Computed values

- ordered Mo0.5W0.5Se0.25Te1.75 (No. 6), 2/2 superlattice: rev-vdW-DF2 ΔH_f -0.20 eV per atom
- GeSb2Se4, two-dimensional structure: GGA-PBE (remark: doubtful: it includes the strain energy of another functional's geometry) ΔH_f -0.23 eV per atom